Computed values

r2SCAN predicts that the (010) face of Ba2YInO5 (Ima2) (remark: may be polar) has a γ_surf of 1.7 J/m².

PBEsol gives the (0001) face of Ti3Sn2B4 (P-3m1) a γ_surf of 0.6 J/m².

r2SCAN predicts that the (001) face of KGaO2 (potassium metagallate) (Pbca) has a γ_surf of 1.0 J/m².

r2SCAN gives the (112) face of HfPt2 (I4/mmm) a γ_surf of 1.8 J/m².